Formula; Symmetry; System; Theory; Remark; E_vac − E_CBM [eV]
FeNiB2; No. 11; (010) surface plane, slab thickness = 7.5 Å; DFT (PBEsol); doubtful; 5.3
InAl2PAs2; No. 44; (100) surface plane, slab thickness = 8.2 Å; PBE+D4; -; 4.1
rutile CrO2; P42/mnm; (001) surface, 5.8 Å film; DFT (PBEsol); -; 5.6
Ge3Sn; No. 11; (010) surface plane, film thickness: 6.2 Å, termination: H; DFT (PBEsol); -; 3.3